Computed values

r²SCAN run on monoclinic Mg3NiGa3 (C2/m, no. 12) finished: single-crystal elastic constant C11 = 127 GPa, single-crystal elastic constant C12 = 44.0 GPa, single-crystal elastic constant C13 = 41.8 GPa, single-crystal elastic constant C22 = 91.6 GPa, single-crystal elastic constant C23 = 55.5 GPa, single-crystal elastic constant C33 = 103 GPa
r2SCAN+U run on monoclinic FeInCr2O8 (C2/m, no. 12) finished: single-crystal elastic constant C46 = 0.0 GPa
r²SCAN run on hexagonal SrPdO3 (P63mc, no. 186) finished: single-crystal elastic constant C11 = 121 GPa, single-crystal elastic constant C12 = 37.0 GPa, single-crystal elastic constant C13 = 28.5 GPa, single-crystal elastic constant C33 = 234 GPa, single-crystal elastic constant C44 = 2.1 GPa
r2SCAN+U run on monoclinic BiCo4O8 (C2/m, no. 12) finished: single-crystal elastic constant C11 = 309 GPa, single-crystal elastic constant C12 = 75.6 GPa, single-crystal elastic constant C13 = 65.6 GPa, single-crystal elastic constant C22 = 304 GPa, single-crystal elastic constant C23 = 58.9 GPa, single-crystal elastic constant C33 = 192 GPa
r²SCAN run on tetragonal Sr3ScZn4 (P4/mmm, no. 123) finished: single-crystal elastic constant C11 = 57.6 GPa, single-crystal elastic constant C12 = 28.1 GPa, single-crystal elastic constant C13 = 22.3 GPa, single-crystal elastic constant C33 = 67.9 GPa, single-crystal elastic constant C44 = 25.3 GPa, single-crystal elastic constant C66 = 32.4 GPa
r2SCAN+U run on triclinic MgMnF5 (P-1, no. 2) finished: single-crystal elastic constant C44 = 36.9 GPa, single-crystal elastic constant C55 = 55.8 GPa, single-crystal elastic constant C66 = 70.6 GPa, single-crystal elastic constant C14 = -12.0 GPa, single-crystal elastic constant C15 = 16.0 GPa, single-crystal elastic constant C16 = -15.1 GPa
r2SCAN+rVV10 run on monoclinic La6Sb2TeSe3 (C2/m, no. 12) finished: single-crystal elastic constant C11 = 155 GPa, single-crystal elastic constant C12 = 20.2 GPa, single-crystal elastic constant C13 = 24.7 GPa, single-crystal elastic constant C22 = 112 GPa, single-crystal elastic constant C23 = 67.0 GPa, single-crystal elastic constant C33 = 106 GPa
r²SCAN run on monoclinic Y3Pd2Zn4 (C2/m, no. 12) finished: single-crystal elastic constant C46 = -4.3 GPa
r2SCAN+U run on triclinic BaTi8O16 (P-1, no. 2) finished: single-crystal elastic constant C45 = -0.3 GPa, single-crystal elastic constant C46 = -0.5 GPa, single-crystal elastic constant C56 = -7.3 GPa
r²SCAN run on monoclinic ZnIn2Ga3 (Cm, no. 8) finished: single-crystal elastic constant C44 = 25.6 GPa, single-crystal elastic constant C55 = 10.0 GPa, single-crystal elastic constant C66 = 5.5 GPa, single-crystal elastic constant C15 = 2.0 GPa, single-crystal elastic constant C25 = 1.3 GPa, single-crystal elastic constant C35 = 4.1 GPa
r2SCAN+rVV10 run on monoclinic C2H14B2N2 (P21/c, no. 14) finished: single-crystal elastic constant C11 = 17.4 GPa, single-crystal elastic constant C12 = 8.4 GPa, single-crystal elastic constant C13 = 7.6 GPa, single-crystal elastic constant C22 = 23.0 GPa, single-crystal elastic constant C23 = 5.9 GPa, single-crystal elastic constant C33 = 13.3 GPa
r²SCAN run on horváthite-(Y) (NaY(CO3)F2) finished: single-crystal elastic constant C44 = 16.5 GPa, single-crystal elastic constant C55 = 34.8 GPa, single-crystal elastic constant C66 = 7.1 GPa